r²SCAN gives a (001)-oriented surface of chromium silicide Cr5Si (Cmmm) (spin-restricted) a surface formation energy of 3.1 J/m2. r²SCAN predicts that intermetallic WCo7 (P-6m2) has a mean atomic volume of 11 Å3/atom.